Calculated properties

Q: What does WC give for ordered Sn1.5Si1.5C (P3m1) (on the lattice of Ge3Si3C2)?
A: The electronic density of states near the Fermi level (within about 0.2 eV) is 0.411 states/eV per atom.

Task: estimate the BLYP result for Zr2VRu3Si3 (Amm2).
Answer: electronic density of states near the Fermi level (within about 0.2 eV) 0.608 states/eV per atom, DOS spin polarization near EF 18.65 % and maximum site-projected spin moment 0.921 μB